DFT results

Calculations on the aluminum hafnium sulfide AlHf4S8 [F-43m] with DFT (r2SCAN) yield an interband contribution to ε_2 at 0.5 eV of 22, an interband contribution to ε_2 at 0.75 eV of 13, an interband contribution to ε_2 at 1 eV of 9.4, an interband contribution to ε_2 at 1.25 eV of 3.6, an interband contribution to ε_2 at 1.5 eV of 2.3 and an interband contribution to ε_2 at 2 eV of 1.2.